Calculated properties

At the DFT-PBEsol level, Pb6SSe3Te2 (P3m1) shows a volume of 30 Å³ per atom.
At the MACE-MPA-0 (machine-learned potential) level, Co$_{2}$PtNi (Cmmm) shows a lowest optical phonon at the zone centre (negative if imaginary) of 64.31 cm⁻¹.